Calculated properties

When CsRbGeBr₂Cl₂ (I4mm, No. 107) is calculated with PET-MAD-S 1.6 (machine-learned potential) (remark: doubtful: the cell and its end members may not have kept one structure), the ΔH_mix relative to CsRbGeBr₄ (I4mm) and CsRbGeCl₄ (I4mm) is 21.30 meV per atom.

When CsRbGeBrCl3 (Imm2) is calculated with PET-MAD-S 1.6 (machine-learned potential) (remark: doubtful: the cell and its end members may not have kept one structure), the ΔH_mix relative to CsRbGeBr₄ (I4mm) and CsRbGeCl₄ (I4mm) is 14.24 meV per atom.